two-atom system of uncharged He and Sr in free space, lowest electronic state found, relative to the separated-atom limit | scalar-relativistic MP2 (remark: not checked against measurements) | interaction energy (2.2 Å apart) 0.679 eV | interaction energy (2.4 Å apart) 0.483 eV | interaction energy (2.6 Å apart) 0.356 eV | interaction energy (2.8 Å apart) 0.262 eV | interaction energy (3 Å apart) 0.190 eV | interaction energy (3.25 Å apart) 0.123 eV
two-atom system of uncharged In and Ta in free space, lowest electronic state found, relative to the separated-atom limit | scalar-relativistic CCSD(T) (remark: not checked against measurements; lacks spin-orbit coupling, which matters here) | interaction energy (1.1 Å apart) 173.2 eV | interaction energy (1.2 Å apart) 114.0 eV | interaction energy (1.3 Å apart) 75.66 eV | interaction energy (1.4 Å apart) 50.56 eV | interaction energy (1.5 Å apart) 33.97 eV | interaction energy (1.6 Å apart) 22.88 eV
two-atom system of uncharged C and Ta in free space, lowest electronic state found, relative to the separated-atom limit | scalar-relativistic MP2 (remark: not checked against measurements) | interaction energy (0.2 Å apart) 6990.7 eV | interaction energy (0.25 Å apart) 4249.2 eV | interaction energy (0.3 Å apart) 2767.4 eV | interaction energy (0.35 Å apart) 1867.5 eV | interaction energy (0.4 Å apart) 1290.2 eV | interaction energy (0.45 Å apart) 913.7 eV
two-atom system of uncharged O and Tl in free space, lowest electronic state found, relative to the separated-atom limit | scalar-relativistic CCSD(T) (remark: not checked against measurements) | interaction energy (0.2 Å apart) 10152.1 eV | interaction energy (0.25 Å apart) 6310.7 eV | interaction energy (0.3 Å apart) 4080.7 eV | interaction energy (0.35 Å apart) 2746.8 eV | interaction energy (0.4 Å apart) 1923.6 eV | interaction energy (0.45 Å apart) 1386.3 eV
two-atom system of uncharged Li and Ir in free space, lowest electronic state found, relative to the separated-atom limit | scalar-relativistic Hartree-Fock (remark: not checked against measurements) | interaction energy (0.4 Å apart) 719.9 eV | interaction energy (0.45 Å apart) 515.3 eV | interaction energy (0.5 Å apart) 375.7 eV | interaction energy (0.6 Å apart) 210.3 eV
two-atom system of uncharged Al and V in free space, lowest electronic state found, relative to the separated-atom limit | scalar-relativistic CCSD(T) (remark: not checked against measurements) | interaction energy (0.15 Å apart) 10384.1 eV | interaction energy (0.2 Å apart) 5931.4 eV | interaction energy (0.25 Å apart) 3746.6 eV | interaction energy (0.3 Å apart) 2562.8 eV | interaction energy (0.35 Å apart) 1761.4 eV | interaction energy (0.4 Å apart) 1226.6 eV
two-atom system of uncharged Ti and Sn in free space, lowest electronic state found, relative to the separated-atom limit | scalar-relativistic LDA (remark: not checked against measurements) | interaction energy (0.25 Å apart) 11194.5 eV | interaction energy (0.3 Å apart) 7249.8 eV | interaction energy (0.35 Å apart) 4881.1 eV | interaction energy (0.4 Å apart) 3416.9 eV | interaction energy (0.45 Å apart) 2471.8 eV | interaction energy (0.5 Å apart) 1840.0 eV
an isolated pair of neutral P and Ba atoms, lowest electronic state found, relative to the separate atoms | scalar-relativistic CCSD(T) (remark: not checked against measurements) | interaction energy (0.3 Å apart) 5803.9 eV | interaction energy (0.35 Å apart) 3931.5 eV | interaction energy (0.6 Å apart) 891.5 eV | interaction energy (0.7 Å apart) 540.2 eV | interaction energy (0.8 Å apart) 346.1 eV | interaction energy (0.9 Å apart) 235.5 eV
an isolated pair of neutral Be and Pt atoms, lowest electronic state found, relative to the separate atoms | scalar-relativistic MP2 (remark: not checked against measurements) | interaction energy (0.45 Å apart) 680.6 eV | interaction energy (0.5 Å apart) 496.6 eV | interaction energy (0.6 Å apart) 279.5 eV
an isolated pair of neutral V and Pt atoms, lowest electronic state found, relative to the separate atoms | scalar-relativistic PBE0 (remark: not checked against measurements) | interaction energy (0.7 Å apart) 706.7 eV | interaction energy (0.8 Å apart) 403.5 eV | interaction energy (0.9 Å apart) 237.4 eV
an isolated pair of neutral H and Lu atoms, lowest electronic state found, relative to the separate atoms | scalar-relativistic PBE0 (remark: not checked against measurements) | interaction energy (0.07 Å apart) 7824.7 eV | interaction energy (0.1 Å apart) 4466.2 eV | interaction energy (0.125 Å apart) 3068.1 eV | interaction energy (0.15 Å apart) 2210.5 eV | interaction energy (0.2 Å apart) 1239.7 eV | interaction energy (0.25 Å apart) 749.3 eV
two-atom system of uncharged Li and I in free space, lowest electronic state found, relative to the separated-atom limit | scalar-relativistic r2SCAN (remark: not checked against measurements) | interaction energy (0.35 Å apart) 929.6 eV | interaction energy (0.4 Å apart) 671.7 eV | interaction energy (0.45 Å apart) 502.4 eV | interaction energy (0.5 Å apart) 383.6 eV | interaction energy (0.6 Å apart) 229.9 eV | interaction energy (0.7 Å apart) 140.6 eV
two-atom system of uncharged Be and Xe in free space, lowest electronic state found, relative to the separated-atom limit | scalar-relativistic CCSD(T) (remark: not checked against measurements) | interaction energy (2.8 Å apart) 0.429 eV | interaction energy (3 Å apart) 0.259 eV | interaction energy (3.25 Å apart) 0.126 eV | interaction energy (3.5 Å apart) 0.052 eV | interaction energy (3.75 Å apart) 0.013 eV
two-atom system of uncharged K and Os in free space, lowest electronic state found, relative to the separated-atom limit | scalar-relativistic PBE0 (remark: not checked against measurements; lacks spin-orbit coupling, which matters here) | interaction energy (1.6 Å apart) 9.165 eV | interaction energy (1.8 Å apart) 3.572 eV | interaction energy (2 Å apart) 1.290 eV | interaction energy (2.2 Å apart) 0.001 eV | interaction energy (2.4 Å apart) -0.731 eV
two-atom system of uncharged He and Na in free space, lowest electronic state found, relative to the separated-atom limit | scalar-relativistic LDA (remark: not checked against measurements) | interaction energy (0.25 Å apart) 359.4 eV | interaction energy (0.3 Å apart) 242.5 eV | interaction energy (0.35 Å apart) 172.5 eV | interaction energy (0.4 Å apart) 128.8 eV | interaction energy (0.45 Å apart) 100.3 eV | interaction energy (0.5 Å apart) 80.72 eV
two-atom system of uncharged Ar and As in free space, lowest electronic state found, relative to the separated-atom limit | scalar-relativistic Hartree-Fock (remark: not checked against measurements) | interaction energy (0.2 Å apart) 11031.6 eV | interaction energy (0.25 Å apart) 6755.1 eV | interaction energy (0.3 Å apart) 4374.1 eV | interaction energy (0.35 Å apart) 2989.6 eV | interaction energy (0.4 Å apart) 2143.3 eV | interaction energy (0.45 Å apart) 1584.3 eV
two-atom system of uncharged Br and Te in free space, lowest electronic state found, relative to the separated-atom limit | scalar-relativistic CCSD(T) (remark: not checked against measurements) | interaction energy (0.35 Å apart) 7319.5 eV | interaction energy (0.4 Å apart) 5123.8 eV | interaction energy (0.8 Å apart) 556.1 eV | interaction energy (0.9 Å apart) 343.7 eV | interaction energy (1 Å apart) 220.1 eV | interaction energy (1.1 Å apart) 145.5 eV
an isolated pair of neutral Ar and Hg atoms, lowest electronic state found, relative to the separate atoms | scalar-relativistic MP2 (remark: not checked against measurements) | interaction energy (1 Å apart) 162.8 eV | interaction energy (1.1 Å apart) 107.7 eV | interaction energy (1.2 Å apart) 72.76 eV | interaction energy (1.3 Å apart) 49.78 eV | interaction energy (1.4 Å apart) 34.38 eV | interaction energy (1.5 Å apart) 23.96 eV
an isolated pair of neutral P and Cr atoms, lowest electronic state found, relative to the separate atoms | scalar-relativistic LDA (remark: not checked against measurements) | interaction energy (1.8 Å apart) -2.747 eV | interaction energy (2 Å apart) -3.433 eV
two-atom system of uncharged Si and In in free space, lowest electronic state found, relative to the separated-atom limit | scalar-relativistic LDA (remark: not checked against measurements) | interaction energy (0.25 Å apart) 7402.3 eV | interaction energy (0.3 Å apart) 4917.2 eV | interaction energy (0.35 Å apart) 3421.0 eV | interaction energy (0.4 Å apart) 2408.2 eV | interaction energy (0.45 Å apart) 1730.0 eV | interaction energy (0.5 Å apart) 1273.6 eV
two-atom system of uncharged Cr and Hf in free space, lowest electronic state found, relative to the separated-atom limit | scalar-relativistic LDA (remark: not checked against measurements) | interaction energy (0.7 Å apart) 632.1 eV | interaction energy (0.8 Å apart) 352.3 eV | interaction energy (0.9 Å apart) 199.9 eV
two-atom system of uncharged Ar and Pb in free space, lowest electronic state found, relative to the separated-atom limit | scalar-relativistic LDA (remark: not checked against measurements) | interaction energy (0.3 Å apart) 8530.5 eV | interaction energy (0.35 Å apart) 5756.8 eV | interaction energy (0.4 Å apart) 3996.3 eV | interaction energy (0.45 Å apart) 2843.6 eV | interaction energy (0.5 Å apart) 2078.5 eV | interaction energy (0.6 Å apart) 1188.6 eV
an isolated pair of neutral Mo and Os atoms, lowest electronic state found, relative to the separate atoms | scalar-relativistic LDA (remark: not checked against measurements) | interaction energy (0.35 Å apart) 10635.0 eV | interaction energy (0.4 Å apart) 7288.5 eV | interaction energy (0.45 Å apart) 5081.8 eV | interaction energy (0.5 Å apart) 3583.7 eV | interaction energy (0.6 Å apart) 1914.2 eV | interaction energy (0.7 Å apart) 1095.5 eV
two-atom system of uncharged Nb and Mo in free space, lowest electronic state found, relative to the separated-atom limit | scalar-relativistic r2SCAN (remark: not checked against measurements) | interaction energy (1.3 Å apart) 34.64 eV | interaction energy (1.4 Å apart) 18.03 eV | interaction energy (1.5 Å apart) 8.025 eV | interaction energy (1.6 Å apart) 2.257 eV | interaction energy (1.8 Å apart) -2.136 eV | interaction energy (2 Å apart) -2.998 eV
two-atom system of uncharged B and Ir in free space, lowest electronic state found, relative to the separated-atom limit | scalar-relativistic Hartree-Fock (remark: not checked against measurements) | interaction energy (0.2 Å apart) 6117.3 eV | interaction energy (0.25 Å apart) 3743.7 eV | interaction energy (0.3 Å apart) 2453.6 eV | interaction energy (0.35 Å apart) 1665.0 eV | interaction energy (0.4 Å apart) 1156.9 eV | interaction energy (0.45 Å apart) 824.1 eV
two-atom system of uncharged Be and Cs in free space, lowest electronic state found, relative to the separated-atom limit | scalar-relativistic ωB97M-V (remark: not checked against measurements) | interaction energy (1.5 Å apart) 11.27 eV | interaction energy (1.6 Å apart) 8.357 eV | interaction energy (1.8 Å apart) 5.081 eV | interaction energy (2 Å apart) 3.342 eV | interaction energy (2.2 Å apart) 2.102 eV | interaction energy (2.4 Å apart) 1.280 eV
two-atom system of uncharged Pd and Ta in free space, lowest electronic state found, relative to the separated-atom limit | scalar-relativistic ωB97M-V (remark: not checked against measurements) | interaction energy (0.4 Å apart) 7573.3 eV | interaction energy (0.45 Å apart) 5244.7 eV | interaction energy (0.5 Å apart) 3690.6 eV | interaction energy (0.6 Å apart) 1973.9 eV | interaction energy (0.7 Å apart) 1124.2 eV | interaction energy (0.8 Å apart) 653.2 eV
two-atom system of uncharged Na and P in free space, lowest electronic state found, relative to the separated-atom limit | scalar-relativistic r2SCAN (remark: not checked against measurements) | interaction energy (0.35 Å apart) 1090.0 eV | interaction energy (0.4 Å apart) 794.9 eV | interaction energy (0.45 Å apart) 605.0 eV | interaction energy (0.5 Å apart) 476.0 eV | interaction energy (0.6 Å apart) 278.8 eV | interaction energy (0.7 Å apart) 161.2 eV
two-atom system of uncharged N and Hf in free space, lowest electronic state found, relative to the separated-atom limit | scalar-relativistic CCSD(T) (remark: not checked against measurements) | interaction energy (0.2 Å apart) 8004.4 eV | interaction energy (0.25 Å apart) 4869.7 eV | interaction energy (0.3 Å apart) 3167.2 eV | interaction energy (0.35 Å apart) 2127.5 eV | interaction energy (0.4 Å apart) 1464.1 eV | interaction energy (0.45 Å apart) 1035.1 eV
two-atom system of uncharged Al and Si in free space, lowest electronic state found, relative to the separated-atom limit | scalar-relativistic r2SCAN (remark: not checked against measurements) | interaction energy (0.9 Å apart) 71.92 eV | interaction energy (1 Å apart) 49.03 eV | interaction energy (1.1 Å apart) 34.33 eV | interaction energy (1.2 Å apart) 24.32 eV | interaction energy (1.3 Å apart) 17.07 eV | interaction energy (1.4 Å apart) 11.42 eV
two-atom system of uncharged Ti and Pt in free space, lowest electronic state found, relative to the separated-atom limit | scalar-relativistic ωB97M-V (remark: not checked against measurements) | interaction energy (0.3 Å apart) 9616.9 eV | interaction energy (0.35 Å apart) 6432.4 eV | interaction energy (0.4 Å apart) 4402.3 eV | interaction energy (0.45 Å apart) 3091.5 eV | interaction energy (0.5 Å apart) 2231.4 eV | interaction energy (0.6 Å apart) 1235.2 eV
two-atom system of uncharged Br and Ir in free space, lowest electronic state found, relative to the separated-atom limit | scalar-relativistic PBE0 (remark: not checked against measurements; lacks spin-orbit coupling, which matters here) | interaction energy (1.1 Å apart) 133.7 eV | interaction energy (1.2 Å apart) 82.68 eV | interaction energy (1.3 Å apart) 50.82 eV | interaction energy (1.4 Å apart) 30.62 eV | interaction energy (1.5 Å apart) 17.70 eV | interaction energy (1.6 Å apart) 9.441 eV